According to r2SCAN on r2SCAN+rVV10 geometries, an O atom (in C5H7O2; bonded to C, and to Hf of the surface) of reacted acetylacetone (enol) (split into C5H7O2 (on Hf) and H (on N)) on aminated monoclinic HfO2(001), with 3.8 bridging NH2 and 3.8 bridging OH per nm² (coverage 0.95 per nm²) (remark: the surface is metastable, as it has a lower form; other products may be lower) has an atoms-in-molecules (AIM) charge on O in the ground state of -1.23 e, a Bader charge of O with the core hole (hole charge included) of -0.75 e and an increase in the adsorbate's Bader electron population with the core hole (an overestimate of the charge transfer) of 0.18. According to r2SCAN on r2SCAN+rVV10 geometries, a surface O atom (bonded to Si, and to Si of the adsorbate; 3.3 Å below the adsorbate-free surface's top heavy atom) beside the adsorbed product of the step O-H* + SiMe3(NMe2) → O-SiMe3* + HNMe2 on α-cristobalite SiO2(101) with OSiMe3 and OH coverages of 2.4 and 2.4 nm⁻² (at a coverage of 0.61/nm²) (remark: one of several forms of this termination; the product may have lower forms) has an atoms-in-molecules (AIM) charge on O in the ground state of -1.63 e and a Bader charge of O with the core hole (hole charge included) of -0.91 e. At the r²SCAN level, the nitrogen interstitial in alpha-alumina (space group R-3c, No. 167) (q = +3) (remark: metastable, as the same atoms form a lower defect) shows an O Bader charge averaged over 2 atoms located 1.4 Å from the center of the defect of -1.03 e, a Bader partial charge q on one oxygen atom lying 1.5 Å from the defect center of -1.05 e, a Bader partial charge q on one aluminum atom lying 2.2 Å from the defect center of 2.51 e, a Bader partial charge q on one aluminum atom lying 2.3 Å from the defect center of 2.50 e, an O Bader charge averaged over 2 atoms located 2.4 Å from the center of the defect of -1.65 e and a Bader partial charge q on one oxygen atom lying 2.5 Å from the defect center of -1.65 e. At the r2SCAN on r2SCAN+rVV10 geometries level, a surface O atom (bonded to H and Zn, and to Si of the adsorbate; donating an H bond to Cl; 0.4 Å above the adsorbate-free surface's top heavy atom) beside reacted SiMe3Cl (split into C3H9Si (on O) and Cl (on In)) on a-InGaZnO4 (6.9 OH/nm²) (at a coverage of 0.86/nm²) (remark: one small patch, and a learned potential made the glass; the surface is metastable, as it has a lower form; other products may be lower) shows an atoms-in-molecules (AIM) charge on O in the ground state of -1.49 e and a Bader charge of O with the core hole (hole charge included) of -0.93 e. According to r²SCAN, a missing oxygen atom in β-gallium oxide (space group C2/m, No. 12) (charge +2, on the Ga site with 4 O at 1.84 to 1.87 Å and the O site with 4 Ga at 1.87 to 2.08 Å, atom: O with 4 Ga at 1.89 to 2.06 Å, 2.1 Å from the defect) has a QTAIM atomic charge of O in the ground state of -1.30 e and an O Bader charge variation ΔQ with respect to the perfect lattice of 0.00 e. According to r²SCAN, the fluorine-silicon pair (F(i)–Si(Zr)) in baddeleyite (zirconia) (charge -1, atom: O with 1 Si at 1.60 Å and 2 Zr at 2.14 to 2.23 Å, 1.6 Å from the defect) has a QTAIM atomic charge of O in the ground state of -1.52 e and an O Bader charge variation ΔQ with respect to the perfect lattice of -0.22 e. At the r²SCAN level, gold replacing hafnium in HZO (space group Pc, No. 7) (-3 charge state, polar o-phase, Hf and Zr ordered on alternate (001) planes) shows a Bader partial charge q on one oxygen atom lying 3.6 Å from the defect center of -1.35 e, a Bader partial charge q on one zirconium atom lying 3.7 Å from the defect center of 2.66 e, a Bader partial charge q on one hafnium atom lying 3.8 Å from the defect center of 2.64 e and a Bader partial charge q on one zirconium atom lying 3.9 Å from the defect center of 2.67 e.